Calculated properties

With r2SCAN+rVV10, we obtain for Ca2Ag2STeF2 [P4mm] an elastic-constant Debye temperature TD of 301.2 K.
In the lab, RuB (WC type, P-6m2) at ambient pressure shows a = 2.852, c = 2.855 Å. With r²SCAN, we obtain for WC-type RuB (at 1.5 GPa) a lattice parameter a of 2.854 Å, a length of lattice vector c of 2.844 Å, a mass density of 9.258 g/cm3, a ⟨dNN⟩ of 2.177 Å, a smallest first-neighbour distance of boron of 2.177 Å and a longest center-to-vertex distance in the B coordination polyhedron of 2.177 Å.
With r²SCAN, we obtain for LiCoC4O4 [P-43m] (at 2 GPa) a calculated electronic band gap of 4.4 eV.
Calculations on PtPdTe3Se [P3m1] with vdW-DF3-opt2 yield a calculated electronic band gap of 0.0 eV.